Simulation summary

With r2SCAN, we obtain for an H atom (neighbours Zn at 1.61 Å (which has 3 O), Zn at 1.71 Å (4 O); nearest O at 2.34 and 2.73 Å) at interstitial H (charge -1; as H on metal; nearest metals Zn at 1.6 Å, Zn at 1.7 Å, Zn at 2.9 Å, Zn at 3.1 Å and In at 3.3 Å) in amorphous InGaZnO4 of low density (5.53 g/cm³) (remark: such values missed their lab check, which had only other elements; a learned potential made the glass; usually not the lowest form at this charge) a ²H C_Q of 0.064 MHz and an electric field gradient asymmetry parameter of 0.55.